{"compound": "silicon nitride", "system": "knocked-on nitrogen atom, β-phase Si3N4, primary knock-on atom off the C3 axes, 3-fold coordinated by Si, 182-atom simulation cell at 0 K, launched roughly 3° off the direction that stretches one of its bonds, 54° from head-on with a bonded neighbour, 93° to the c-axis, aimed to miss the N atom 4.2 Å ahead by 0.2 Å", "method": "r2SCAN molecular dynamics", "remark": "not checked against measurements; from the kinematics of one head-on collision with a free atom", "minimum incident H ion energy to transfer the threshold displacement energy (any surviving defect) [eV]": 78.6, "minimum incident He ion energy to transfer the threshold displacement energy (any surviving defect) [eV]": 28.5, "minimum incident B ion energy to transfer the threshold displacement energy (any surviving defect) [eV]": 20.0, "minimum incident F ion energy to transfer the threshold displacement energy (any surviving defect) [eV]": 20.2, "minimum incident Ar ion energy to transfer the threshold displacement energy (any surviving defect) [eV]": 25.6, "minimum incident As ion energy to transfer the threshold displacement energy (any surviving defect) [eV]": 37.1}